First-principles data

GGA-PBEsol gives the neutral Nb vacancy (V_Nb) (site 3 of 3) in Nb₅Ir₇ intermetallic (Pmm2) (24-atom cell) a density of states within about 0.4 eV of the Fermi level of 0.847 states/eV per atom.